DFT results

MoReS3Se (No. 156), uniaxial strain ∥ [1-100]: +3% | PBE+D3(BJ) | unit-cell parameter a 3.206 Å | cell length c 12.20 Å | crystallographic density D_x 7.104 g cm⁻³ | mean distance to the closest neighbouring atom 2.415 Å | shortest Re–neighbor distance in the first coordination shell 2.360 Å | distance from rhenium to the furthest atom in its first coordination sphere 2.588 Å